DFT results

[DFT-PBE] HfSnTe2Se2 (space group C2, No. 5), under uniaxial strain of +1.5% in the [100] direction: mean electron effective mass = 0.59 electron masses
[vdW-DF2] ordered GaTe0.25Se0.25S0.5 (space group P3m1, No. 156) (remark: doubtful: the gap is so narrow that the bands may be inverted): mean electron effective mass = 0.12 electron masses
[rev-vdW-DF2] Pd3P2S8 (space group P-3m1, No. 164), ε = +3% along [1-100], all other strain components zero: mean electron effective mass = 0.97 electron masses
[DFT-PBE] ordered KTa0.5Nb0.5O3 (space group R3m, No. 160), +1.5% equibiaxial strain in (0001): mean electron effective mass = 0.77 electron masses
[r2SCAN+D3(BJ)] pyrochlore AgTaO3: mean electron effective mass = 0.45 electron masses
[DFT-PBEsol] SrCdF4 (space group P4/nmm, No. 129): mean electron effective mass = 0.57 electron masses
[DFT-PBEsol] YBiH2O4 (space group Pm, No. 6): mean electron effective mass = 0.52 electron masses
[PW91] GaB2N2P (space group P3m1, No. 156), at a pressure of 10 GPa: mean electron effective mass = 0.40 electron masses